CsTlZn2Sb2 [P-3m1] | DFT (LDA) (remark: doubtful: it includes the strain energy of another functional's geometry) | formation energy: -0.17 eV/atom